Simulation summary

[r2SCAN+rVV10] Ho5 S4 Te1 (R-3m, no. 166): shear modulus = 47 GPa, Young's modulus = 123 GPa